Simulation summary

[HSE06 hybrid DFT] Sr3In4Ge2 in C2/m, (110) surface, 17.2 Å film: mean density of states in a window of roughly ±0.2 eV centred on EF = 0.134 states/eV per atom
[DFT (PBEsol)] ordered In0.875Al0.125P0.125As0.875 in Pmm2, No. 25, neutral antisite indium on the arsenic sublattice (InAs) (site 7 of 7), 32-atom cell, from the pure elements: defect formation energy = 2.01 eV
[DFT (PBEsol)] MoV2Nb8 in C2/m, No. 12, (100) surface plane, 15.1 Å film: mean density of states in a window of roughly ±0.2 eV centred on EF = 1.317 states/eV per atom
[r2SCAN+SOC] Ta2W5MoN8 in P1, Cl substituting for N (site 8 of 8), 1 in 16 (remark: doubtful: the cells may differ in a second way, such as a distortion that only some of them made, so their differences needn't come from the stated change): mean density of states in a window of roughly ±0.4 eV centred on EF = 0.352 states/eV per atom
[r2SCAN meta-GGA] D03 triiron aluminide, germanium dopant on an aluminum site (GeAl), 1 in 8: substitution energy = 0.44 eV
[DFT (PBEsol)] IrCu2Al4 in Cmmm, neutral Ir vacancy, 28-atom cell: mean density of states in a window of roughly ±0.4 eV centred on EF = 0.238 states/eV per atom
[mBEEF] Ti3Te in Pm-3m, No. 221, (111) surface plane, 9.4 Å film (remark: doubtful: it includes the strain energy of another functional's geometry): specific surface energy = 1.30 J m⁻²
[DFT (PBEsol)] Zr6C3O2 in C2/m, (110) surface, 14.1 Å film: workfunction = 3.29 eV
[r2SCAN meta-GGA] InGd3O6 in R-3, No. 148, lead dopant on an indium site (PbIn) (site 2 of 2), 1 in 4: net spin magnetic moment per cell = 85 Bohr magnetons, highest spin magnetic moment among all atomic sites = 6.913 Bohr magnetons
[HSE06 hybrid DFT] ordered In0.2Ga0.8As in Cm, No. 8: calculated band gap Eg = 0.98 eV [experiment: In0.2Ga0.8As (alloy, F-43m): band gap 1.13 eV (film, 300 K, direct, epitaxial single crystal on (100) GaAs, n = 1e17 to 1e18 cm-3, electroreflectance)]
[PET-OMat-S+D3(BJ) (machine-learned potential)] SnS2 in Fd-3m: mean atomic volume = 23.0 Å3/atom
[HSEsol] ordered Sn0.6Ge0.4 in C2, No. 5, neutral vacant tin site (VSn) (site 6 of 6), 30-atom cell: mean density of states in a window of roughly ±0.4 eV centred on EF = 0.227 states/eV per atom
[MACE-MPA-0+D3(BJ) (machine-learned potential)] BaTa2O6 (barium metatantalate) in P-31m, No. 162: formation energy = -3.20 eV atom⁻¹
[r2SCAN+rVV10] CdPb2O2Cl2 in C2/m, No. 12, two-dimensional (2D) nanosheet, 1 layer: cleaving energy = 0.36 J m⁻²
[HSE06 hybrid DFT] xenotime holmium(III) phosphate, (110) surface plane, 7.3 Å film: net magnetization = 0.44 μB/atom
[r2SCAN+rVV10] Al2In3Ti3 in P-62m, No. 189, (10-10) surface plane, 12.8 Å film: specific surface energy = 1.59 J m⁻²
[HSE06 hybrid DFT] MgScRhZn in F-43m, Cu substituting for Rh, 1 in 8: mean density of states in a window of roughly ±0.4 eV centred on EF = 0.455 states/eV per atom
[OFR2] ordered AlTa0.5Nb0.5O4 in Cm, No. 8: calculated largest eigenvalue gap in the neighborhood of the Fermi level = 3.733 eV, calculated energy separation between the highest filled and lowest empty states = 3.733 eV
[PBEsol+DMFT] InTi4MgN2 in P-6m2, No. 187, (11-20) surface plane, 4.6 Å film: largest lasting magnetic moment of any d shell in the paramagnetic regime = 0.194 Bohr magnetons, largest instantaneous d-shell moment m_inst = 1.586 Bohr magnetons, mass enhancement m*/m = 1.225
[HSE06 hybrid DFT] Cr2WV in P4/mmm, No. 123, neutral vacant vanadium site (Va_V), 32-atom cell: mean density of states in a window of roughly ±0.4 eV centred on EF = 0.536 states/eV per atom
[HSE06 hybrid DFT] Hf2ZrPd4As4 in I-42m: formation energy = -0.89 eV atom⁻¹
[r2SCAN meta-GGA] Y3Ag2Si4 in C2/m, (010) surface, 6.3 Å film: specific surface energy = 1.31 J m⁻²
[DFT (PBEsol)] InRu2Ta in Fm-3m, No. 225, (110) surface plane, 8.9 Å film (remark: doubtful): mean density of states in a window of roughly ±0.2 eV centred on EF = 0.619 states/eV per atom
[DFT-LDA] MoKCs2BrCl5 in I4mm, No. 107: calculated band gap Eg = 0.96 eV